crystal	case	functional	remark	nearest-neighbour Mn–Al spacing (minimum) [Å]	nearest-neighbour Mn–Cu spacing (minimum) [Å]	net atomic charge of the Mn solute from Bader analysis [e]	extra boundary-normal displacement of the grains compared with the clean boundary (positive = expansion) [Å]	Mn impurity moment [μ_B]
Mn substituting for Al at the Σ5 (310)[001] symmetric tilt grain boundary in θ-CuAl2	boundary loaded with 1.1 solute atoms per nm²	r²SCAN	may include another fault beside the boundary	2.65	2.92	0.22	-0.01	3.79